* CdPb2SnTe4 in R3m, #160, at 2 GPa: HSE06 volume strain ε_V -3.958 %
* InSSbSe2 in P3m1, #156: HSE06+D3(BJ) strong optical absorption onset E_onset at 10 μm⁻¹ 1.929 eV, R at 589 nm 45.67 %, index of refraction n for 589 nm light 4.979, 589 nm extinction coefficient 0.954, index of refraction n for 193 nm light 1.044, 193 nm extinction coefficient 1.924
* Co4PtNi in Pmm2: EAM (force field) Hill-averaged shear modulus G_H 57.32 GPa, E_Hill 155.8 GPa, Poisson's ratio ν_H in the Hill approximation 0.359, speed of sound (longitudinal, polycrystalline) 4.725 km s⁻¹, v_t (polycrystal) 2.214 km s⁻¹, Debye temperature derived from elastic moduli 327.9 K
* La4O8Pt in Cmmm, #65, at 1.5 GPa: HSE06 average volume per atom 14.2 Å³/atom
* FeMn3Pt4 in P4/mmm, #123: rVV10 (remark: not the ground state) frequency of the lowest Γ-point optical mode (negative values denote imaginary frequencies) 52.35 cm⁻¹
* CuPtSn6 in R-3, #148: PET-OMAD-S (machine-learned potential) average volume per atom 23.4 Å³/atom
* Al2AuLiSe4 in I-42m, #121: BLYP (remark: doubtful) directional harmonic mean hole mass ⟨1/m_h*⟩⁻¹ 0.964 m₀
* Au2GaInTe4 in I-42m, #121: SCAN+rVV10 average volume per atom 30.4 Å³/atom